DFT results

When the reaction Hf-O + NH3 → Hf-NH2 + H-O of one molecule with one Hf-O bond in HfSiO₄ with an amorphous structure (one bond chosen as representative, 2.16 Å long, coordination 7 O at the attacked Hf and 3 Hf at the leaving O, angles to the bond at that O 90° and 147°) is calculated with transition-state theory on r2SCAN+rVV10 (remark: not checked against measurements; a learned potential made the glass; other bonds change too; includes the molecule's move from another atom, where it may react more easily; the attacked bond doesn't fully break; no tunnelling or back reaction), the log10 of the pre-exponential factor in s⁻¹ at 25 °C, including the zero-point contribution is 14.0, the log10 of the pre-exponential factor in s⁻¹ at 400 °C, including the zero-point contribution is 13.4 and the log10 of the pre-exponential factor in s⁻¹ at 900 °C, including the zero-point contribution is 13.2.
We ran PBEsol at r2SCAN's lattice on the C_Si–C_Si pair in alpha-quartz silicon dioxide (space group P3₂21, #154) (charge +1, C1 symmetry, local vibrational mode: the 3rd highest of 5) (remark: its lab check passed, but had no case like this) and found that its harmonic frequency is 1485 1/cm.